Calculated properties

cubic cesium lead fluoride (Pm$\bar{3}$m) by RPBE+D3 => conduction-band effective mass 0.42 m_0
TiTaNbCo$_9$ (Amm2) by DFT (PBE) => cell volume per atom 12.0 Å3/atom
Ba$_8$P$_4$OH$_2$ (I4/mmm) by hybrid DFT (HSE06) => calculated minimum vertical band gap 1.238 eV
NbCrPb (P$\bar{6}$2m) by PW91 => density of electronic states g(E) within roughly 0.2 eV on either side of the Fermi level 0.776 states/eV per atom, degree of spin polarisation around E$_F$ -20.53 %, largest atomic spin magnetic moment 3.091 μB
ZrSi (P63/mmc), -0.8% biaxial strain in the (0001) plane by DFT (PBEsol) => unit cell dimension c 6.850 Å, ρ$_{calc}$ 4.985 g cm⁻³, ⟨d$_{NN}$⟩ 2.720 Å, shortest Si–neighbor distance in the first coordination shell 2.720 Å, maximum distance from Si to its first-shell neighbors 2.720 Å, ε$_⊥$ (normal to the (0001) plane) 0.701 %; vs experimental value: unstrained ZrSi (B27, Pnma): density 5.69 g/cm³ (calculated from X-ray cell)
ordered GaTe$_{0.5}$S$_{0.5}$ (Fmmm) by SevenNet-0 (machine-learned potential) => cell volume per atom 26.6 Å3/atom
Ba8FeRh4 (Pm-3m) by DFT (PBE) => unit-cell parameter a 7.680 Å
HfMoZr2Te8, sheet by DFT (PBEsol) => degree of spin polarisation around E$_F$ 29.88 %, largest atomic spin magnetic moment 0.782 μB
ordered Cd$_{0.5}$Hg$_{0.5}$Te (P$\bar{6}$m2), P$\bar{6}$m2 starting geometry by PBE+D3(BJ) (remark: doubtful: it relaxed to a cell whose proportions differ from the given one's by over 8%) => density of electronic states g(E) within roughly 0.2 eV on either side of the Fermi level 0.258 states/eV per atom, average Fermi velocity 3.580 10⁵ m/s
Zn$_3$S$_2$Se (P3m1), under 3 GPa by HSE06@PBE => calculated energy gap 2.85 eV
CdZnSn2O6 (R3) by RPBE => conduction-band effective mass 0.19 m_0
TiNb4Ru5 (P4/mmm), +5.4% shear strain between [001] and [100] by PET-OMat-S (machine-learned potential) => total energy per atom referenced to zero strain 8.875 meV atom⁻¹, τ 3.355 GPa
ordered Sn$_{0.5}$Ge$_{0.5}$Se$_{0.25}$Te$_{0.75}$ (Pm), (001)-plane biaxial strain: +1%, cell clamped out of plane by rev-vdW-DF2 => total energy per atom referenced to zero strain 1.272 meV atom⁻¹, half-trace of the in-plane stress tensor (compression negative) 0.715 GPa
BeCd$_4$Zn$_3$Te$_8$ (Pm) by PET-MAD-S 1.6 (machine-learned potential) => cell volume per atom 30.9 Å3/atom
MnCoB$_2$ (Pmn2$_1$) by RPBE (remark: doubtful: it includes the strain energy of another functional's geometry) => formation energy from the elements -0.35 eV/atom
Ti$_6$ZnSn (P$\bar{6}$m2) by DFT (PBEsol) => softest optical mode frequency at q = 0 (negative if unstable) 111.5 1/cm